Fe2Se3S (Pm), at 600 K / r²SCAN / phonon thermal conductivity in the a direction inside one 100 nm grain 7.0 W m-1 K-1 / intragrain lattice thermal conductivity along b for a grain size of 100 nm 10 W m-1 K-1 / c-axis lattice thermal conductivity of a single 100 nm grain 7.0 W m-1 K-1
CuGeF<sub>6</sub> (P-1, #2), at 300 K / r²SCAN / phonon thermal conductivity in the a direction inside one 100 nm grain 4.5 W m-1 K-1 / intragrain lattice thermal conductivity along b for a grain size of 100 nm 3.4 W m-1 K-1 / c-axis lattice thermal conductivity of a single 100 nm grain 5.5 W m-1 K-1
La<sub>6</sub>Al<sub>2</sub>GeS<sub>14</sub> (P3, #143), at 300 K / r²SCAN / phonon thermal conductivity in the a direction inside one 100 nm grain 1.0 W m-1 K-1 / intragrain lattice thermal conductivity along b for a grain size of 100 nm 1.0 W m-1 K-1 / c-axis lattice thermal conductivity of a single 100 nm grain 1.1 W m-1 K-1
AlSiAsSe (P3m1, #156), at 300 K / r2SCAN+rVV10 / phonon thermal conductivity in the a direction inside one 100 nm grain 18 W m-1 K-1 / intragrain lattice thermal conductivity along b for a grain size of 100 nm 18 W m-1 K-1 / c-axis lattice thermal conductivity of a single 100 nm grain 0.99 W m-1 K-1
SrGa<sub>2</sub>Si<sub>2</sub>O<sub>8</sub> (P2<sub>1</sub>/c, #14), at 600 K / r²SCAN / phonon thermal conductivity in the a direction inside one 100 nm grain 1.5 W m-1 K-1 / intragrain lattice thermal conductivity along b for a grain size of 100 nm 1.4 W m-1 K-1 / c-axis lattice thermal conductivity of a single 100 nm grain 1.5 W m-1 K-1
Gd3AlVS7 (P63), at 300 K / r²SCAN / phonon thermal conductivity in the a direction inside one 100 nm grain 1.1 W m-1 K-1 / intragrain lattice thermal conductivity along b for a grain size of 100 nm 1.1 W m-1 K-1 / c-axis lattice thermal conductivity of a single 100 nm grain 1.9 W m-1 K-1
SmBi2O4I (P4/mmm), at 300 K / r²SCAN / phonon thermal conductivity in the a direction inside one 100 nm grain 6.0 W m-1 K-1 / intragrain lattice thermal conductivity along b for a grain size of 100 nm 6.0 W m-1 K-1 / c-axis lattice thermal conductivity of a single 100 nm grain 0.74 W m-1 K-1
Sr<sub>2</sub>BiMnS<sub>5</sub> (Cmc2<sub>1</sub>, #36), at 300 K / r²SCAN / phonon thermal conductivity in the a direction inside one 100 nm grain 1.3 W m-1 K-1 / intragrain lattice thermal conductivity along b for a grain size of 100 nm 0.45 W m-1 K-1 / c-axis lattice thermal conductivity of a single 100 nm grain 0.53 W m-1 K-1
Ag<sub>2</sub>MgGeTe<sub>4</sub> (I-42m, #121), at 300 K / r2SCAN+rVV10 / phonon thermal conductivity in the a direction inside one 100 nm grain 0.79 W m-1 K-1 / intragrain lattice thermal conductivity along b for a grain size of 100 nm 0.79 W m-1 K-1 / c-axis lattice thermal conductivity of a single 100 nm grain 0.49 W m-1 K-1
Mg<sub>6</sub>Se<sub>5</sub>S (C2/m, #12), at 300 K / r²SCAN / phonon thermal conductivity in the a direction inside one 100 nm grain 2.9 W m-1 K-1 / intragrain lattice thermal conductivity along b for a grain size of 100 nm 2.8 W m-1 K-1 / c-axis lattice thermal conductivity of a single 100 nm grain 2.9 W m-1 K-1
Sr2CdUO6 (P21/c), at 300 K / r²SCAN / phonon thermal conductivity in the a direction inside one 100 nm grain 2.2 W m-1 K-1 / intragrain lattice thermal conductivity along b for a grain size of 100 nm 2.1 W m-1 K-1 / c-axis lattice thermal conductivity of a single 100 nm grain 2.1 W m-1 K-1
AgCrSnSe<sub>2</sub>S<sub>2</sub> (Imm2, #44), at 600 K / r²SCAN / phonon thermal conductivity in the a direction inside one 100 nm grain 0.91 W m-1 K-1 / intragrain lattice thermal conductivity along b for a grain size of 100 nm 1.1 W m-1 K-1 / c-axis lattice thermal conductivity of a single 100 nm grain 0.86 W m-1 K-1